We ran HSE06 with spin-orbit coupling where it matters, at 300 K on S1 Se1 Zr1 in P3m1 (carriers: electrons) and found that its density-of-states mass of the electrons in HSE06 is 2.06 mₑ.